DFT (LDA) gives neutral Te_i in Ga8TeSe5S2 (Pm) (32 atoms per supercell, pure elements as reference) (remark: doubtful: it includes the strain energy of another functional's geometry) an E_f of 1.49 eV.